| compound | space group | method | remark | energy of mixing from MgSe and MgS in the P63mc structure [meV/atom] |
|---|---|---|---|---|
| ordered MgSe<sub>0.5</sub>S<sub>0.5</sub> | Cm | PBE | doubtful: it includes the strain energy of another functional's geometry | 3.809 |